We ran DFT-r2SCAN on an O atom (bonded to 2 In, 1 Ga and 1 Zn; 3.56 Å from the defect) at interstitial H (charge +1; as a hydroxyl; nearest metals In at 2.5 Å, In at 2.5 Å, In at 2.6 Å, In at 3.1 Å and Ga at 3.3 Å) in a-InGaZnO (In:Ga:Zn = 3:2:1) (remark: not checked against measurements; a learned potential made the glass; without the cell's charged background, about 0.2 eV higher per unit of positive charge; with the core hole its sign may differ) and found that its O 1s binding energy shift without final-state effects, relative to the O average in the defect-free film is 0.39 eV and its O 1s binding energy shift without final-state effects, relative to the same atom in the absence of the defect is 0.02 eV. We ran HSE06 on r²SCAN geometries on an O atom (bonded to 4 Zn at 1.87 to 2.19 Å) in amorphous ternary oxide containing indium and zinc in a mole ratio of 1 to 5 (pristine, quenched model 6) (remark: such values missed their lab check; a learned potential made the glass) and found that its oxygen-17 quadrupolar coupling C_Q is 3.19 MHz. We ran r²SCAN+rVV10 on Sr- and W-codoped o-HfO$_2$ (Pca2₁), Sr at 3.12% and W at 3.12% of the cation sublattice (fully relaxed, single Hf$_{30}$SrWO$_{64}$ SQS) and found that its effective coordination number (ECN) of O is 3.3 and its average bond length of O is 2.122 angstrom. We ran HSE06 on r²SCAN geometries on a Zn atom (bonded to 5 O; 3.09 Å from the defect) at interstitial H (charge +1; as a hydroxyl; nearest metals Ga at 2.5 Å, Ga at 2.5 Å, Ga at 2.8 Å, Zn at 3.1 Å and Zn at 3.3 Å) in amorphous ternary oxide containing gallium and zinc in a mole ratio of 5 to 1 (remark: such values missed their lab check; a learned potential made the glass) and found that its C_Q (e²qQ/h) of ⁶⁷Zn is 31.2 MHz. When the ligand redistribution AlH(CH$_3$)Cl(g) + AlH$_3$(g) → AlH$_2$Cl(g) + AlH$_2$(CH$_3$)(g) is calculated with ωB97M-V//ωB97X-D3(BJ) (remark: not checked against measurements), the 298 K reaction enthalpy is 5.2 kJ/mol, the Δ$_r$G(100 °C, 1 bar) is 2.2 kJ/mol, the Δ$_r$G(200 °C, 1 bar) is 1.3 kJ/mol, the Δ$_r$G(300 °C, 1 bar) is 0.5 kJ/mol and the Δ$_r$G(400 °C, 1 bar) is -0.4 kJ/mol. When Ni on the Si site in Si$_2$N$_2$O (disilicon dinitride oxide) (space group Cmc2$_1$, #36) (charge +1, spin 5/2, about C1 symmetry, nucleus: Ni with 1 O at 1.75 Å and 3 N at 1.85 to 1.89 Å, part of the defect and with the most spin) is calculated with DD-PBE0 on HSE06 geometries, the local spin population from Voronoi analysis is 1.999 electrons. We ran TASK on an N vacancy near the interface of Si3N4 on Si(001) (2.1 Å into the amorphous Si3N4 from interface 1) (remark: one site in one model; a lower state of another sort isn't counted; the same calculation in HSE06 missed its lab check) and found that its defect level (+1/0) above E$_V$ of silicon is 0.41 eV. We ran optB86b-vdW on r²SCAN geometries on interstitial vanadium diffusion in Mo$_3$Si (trimolybdenum silicide) (space group Pm$\bar{3}$n, #223) (remark: not checked against measurements) and found that its migration energy for three-dimensional diffusion is 0.71 eV and its highest saddle-point energy along the V diffusion path relative to bulk V is 6.64 eV.